monoclinic FeNiSe4 [P21/c] | HSE06 | average DOS within approximately ±0.4 eV of the Fermi level: 0.054 states/eV per atom | spin polarisation near the Fermi level: 24.86 % | largest local spin magnetic moment μ_spin: 1.329 Bohr magnetons